First-principles data

Formula & Space group & System & Functional & Remark & Result & lab value \\
\hline
Ba$_{2}$CaSbBr$_{2}$Cl & P4/mmm & - & MS1 & - & E$_{form}$ -1.93 eV per atom & - \\
B2AsP & P-4m2 & 3 + 3 superlattice & r2SCAN meta-GGA & - & mass per unit volume 4.184 g cm⁻³; average nearest-neighbor distance 2.011 Å; cell length a 3.295 Å; c lattice constant 13.99 Å; average distance between P and its 4 nearest neighbours 1.990 Å; average distance between As and its 4 nearest neighbours 2.047 Å & - \\
Ba$_{2}$Sb & I4/mmm & under uniaxial strain of -1.5% in the [110] direction & LAK & - & calculated VBM–CBM gap 0.00 eV & - \\
MgO & Fm-3m & +1.6% [110] uniaxial strain, lateral dimensions fixed & G0W0+BSE & - & refractive index at 589 nm including excitonic effects 1.778 & unstrained MgO (Fm-3m): refractive index 1.715 (at 1529.52 nm, 296.45 K) \\
Mg$_{3}$Cd$_{3}$Se$_{5}$Te & P3m1 & under uniaxial strain of -0.8% in the [0001] direction & HSE06 hybrid DFT & - & mean strain normal to the load axis 0.241 % & - \\
CdY$_{2}$Ag & P4/mmm & - & DFT-LDA & - & DOS within ~0.2 eV of E$_{F}$ 1.021 states/eV per atom; average electron speed at the Fermi level 2.728 10⁵ m/s & - \\
Ba$_{2}$MgSeO$_{6}$ & Fm-3m & - & AM05 & - & arithmetic mean of the Voigt and Reuss shear moduli 77.80 GPa; Young's modulus E in the Hill approximation 193.2 GPa; C11 193.8 GPa; C12 89.77 GPa; C44 101.9 GPa & - \\
CoRh3S8 & R-3m & - & rVV10 & - & E$_{form}$ -0.40 eV per atom & - \\
CdSnTe$_{2}$ & R-3m & - & BEEF-vdW & - & E$_{form}$ -0.30 eV per atom & - \\
MoB$_{2}$ & Pmmn & - & BEEF-vdW & without LO-TO splitting & highest Γ-point phonon frequency 751 cm-1 & - \\
SrZrSi$_{2}$O$_{7}$ & C2 & (001) plane strained biaxially by -1% & GGA-PBEsol & without LO-TO splitting & highest Γ-point phonon frequency 965 cm-1 & - \\
Cd$_{2}$HfSnO$_{6}$ & R3 & (0001) plane strained biaxially by +3% & GGA-PBEsol & - & frequency of the lowest Γ-point optical mode (negative values denote imaginary frequencies) 66.23 cm-1; mean clamped-ion dielectric constant 5.229; zero-frequency electronic refractive index (directional average) 2.287; signed birefringence (n$_{ε}$ − n$_{ω}$) -0.104 & - \\